B3LYP-D4/C-PCM with no outer waters run on [La(SO4)(OH)(H2O)6] dissolved in water, distorted dodecahedral, singlet, ligand bound by 1 sulfuryl O; ligand, in any protonation state: sulfate finished: bond distance between La and the ligand's sulfuryl O = 2.556 Å, bond distance between lanthanum and the hydroxyl oxygen = 2.398 Å, shortest bond distance between lanthanum and an aqua ligand = 2.638 Å, maximum La–O(water) bond length = 2.782 Å